Q: What does DFT (PBEsol) give for (La, Al) co-substituted perovskite BaTiO₃ (1 La on Ba sites and 1 Al on Ti sites per 8 formula units) (one stress-free quasi-random supercell, space group: R3m, pseudocubic axes: a ≤ b ≤ c, single domain, temperature: 0 K, strain: fixed) (remark: the same calculation in r2SCAN+rVV10 missed its lab check; the cell is polar, so this may be a frozen ferroelectric's response)?
A: The lowest principal static k-value is 65.4, the intermediate principal component of the diagonalized static dielectric tensor is 123 and the static relative permittivity ε_r (maximum principal value) is 123.